transition-state theory on optB88-vdW//r2SCAN+rVV10 predicts that MoOCl4 adsorbed on a full inhibitor layer of (dimethylamino)trimethylsilane (bound by SiMe3(NMe2) + H* → SiC3H9* + C2H7N; 2.7 per nm²), less one molecule per cell, on a-Al2O3 with an OH site density of 7.2 sites/nm² (1.11 nm² cell, gas at 10 Pa) (remark: not checked against measurements; one patch of a glass that a learned potential made; the slab has a lower form; with estimated vibrations) has a log10 of the equilibrium fractional coverage by the intact molecule, ignoring reactions (400 °C) of -5.9.
transition-state theory on r2SCAN+rVV10 gives benzotriazole adsorbed on a-SiO2 with an OH site density of 4.1 sites/nm² (1.45 nm² cell, gas at 10 Pa) (remark: not checked against measurements; one patch of a glass that a learned potential made; the slab has a lower form) a log10 of the equilibrium fractional coverage by the intact molecule, ignoring reactions (250 °C) of -1.5.
transition-state theory on HSE06-D3(BJ)//r2SCAN+rVV10 predicts that HfI4 adsorbed on a full inhibitor layer of acetic acid (bound by AcOH + OH* → C2H3O2* + H2O; 6.7 per nm²), less one molecule per cell, on a-HfO2 with an OH site density of 6.7 sites/nm² (1.19 nm² cell, gas at 10 Pa) (remark: not checked against measurements; one patch of a glass that a learned potential made; with estimated vibrations) has a log10 of the equilibrium fractional coverage by the intact molecule, ignoring reactions (250 °C) of 0.0.
transition-state theory on rev-vdW-DF2//r2SCAN+rVV10 gives bis(tert-butylimido)bis(dimethylamido)molybdenum adsorbed on a full inhibitor layer of pyridine (bound by pyridine → C5H4N* + ½ H2; 4.7 per nm²), less one molecule per cell, on bare W(110) (1.48 nm² cell, gas at 10 Pa) (remark: not checked against measurements; with estimated vibrations) a log10 of the equilibrium fractional coverage by the intact molecule, ignoring reactions (250 °C) of -6.8.
transition-state theory on HSE06-D3(BJ)//r2SCAN+rVV10 gives MoOF4 adsorbed on a full inhibitor layer of acetylacetone (enol) (bound by Hacac + NH2* → C5H7O2* + NH3; 3.4 per nm²) on a-Si3N4 surface bearing 4.3 NH2 groups and 4.3 NH groups per nm² (1.16 nm² cell, gas at 10 Pa) (remark: not checked against measurements; one patch of a glass that a learned potential made; the slab has a lower form; with estimated vibrations) a log10 of the equilibrium fractional coverage by the intact molecule, ignoring reactions (400 °C) of -3.3.
transition-state theory on HSE06-D3(BJ)//r2SCAN+rVV10 predicts that bis(ethylcyclopentadienyl)ruthenium adsorbed on a-Ta2O5 with an OH site density of 4.7 sites/nm² (1.27 nm² cell, gas at 10 Pa) (remark: not checked against measurements; one patch of a glass that a learned potential made; the slab has a lower form) has a log10 of the equilibrium fractional coverage by the intact molecule, ignoring reactions (250 °C) of -0.1.
transition-state theory on rev-vdW-DF2//r2SCAN+rVV10 gives benzenethiol adsorbed on clean Mo(110) surface (1.12 nm² cell, gas at 10 Pa) (remark: this method missed its lab check on desorption) a log10 of the equilibrium fractional coverage by the intact molecule, ignoring reactions (250 °C) of 0.0.
transition-state theory on rev-vdW-DF2//r2SCAN+rVV10 predicts that RuO4 adsorbed on a full inhibitor layer of butanethiol (bound by BuSH → C4H9S* + ½ H2; 6.1 per nm²), less one molecule per cell, on clean Cu(111) surface (1.48 nm² cell, gas at 10 Pa) (remark: not checked against measurements; its electronic state is in doubt; with estimated vibrations) has a log10 of the equilibrium fractional coverage by the intact molecule, ignoring reactions (250 °C) of 0.0.
transition-state theory on rev-vdW-DF2//r2SCAN+rVV10 predicts that tricarbonyl(trimethylenemethane)ruthenium adsorbed on a full inhibitor layer of 3-hexyne (bound by hexyne + H* → C6H11*; 3.0 per nm²) on hydroxylated m-ZrO2(-111) with 4.5 × 10¹⁴ bridging OH/cm² (1.33 nm² cell, gas at 10 Pa) (remark: not checked against measurements; with estimated vibrations) has a log10 of the equilibrium fractional coverage by the intact molecule, ignoring reactions (250 °C) of -10.9.
transition-state theory on rev-vdW-DF2//r2SCAN+rVV10 predicts that dicarbonyl(cyclopentadienyl)(ethyl)ruthenium adsorbed on H/O/TiN(111) with a full O layer on the next-layer N sites and an H:O ratio of 1:3, H sitting on O (0.93 nm² cell, gas at 10 Pa) (remark: not checked against measurements) has a log10 of the equilibrium fractional coverage by the intact molecule, ignoring reactions (250 °C) of -7.5.
transition-state theory on r2SCAN+rVV10 gives (ethylcyclopentadienyl)(pyrrolyl)ruthenium adsorbed on a full inhibitor layer of acetic acid (bound by AcOH → C2H3O2* + ½ H2; 7.6 per nm²) on clean Ru(0001) surface (1.57 nm² cell, gas at 10 Pa) (remark: not checked against measurements; with estimated vibrations) a log10 of the equilibrium fractional coverage by the intact molecule, ignoring reactions (250 °C) of -9.6.
transition-state theory on optB88-vdW//r2SCAN+rVV10 gives MoCl5 adsorbed on a full inhibitor layer of butylphosphonic acid (bound by BuPO3H2 → PC4H10O3* + H*; 3.8 per nm²), less one molecule per cell, on bare TiSi2(001) in the C54 phase (1.57 nm² cell, gas at 10 Pa) (remark: not checked against measurements; the adsorbed precursor is ionized, so this holds only at about one per cell; the slab has a lower form; with estimated vibrations) a log10 of the equilibrium fractional coverage by the intact molecule, ignoring reactions (400 °C) of 0.0.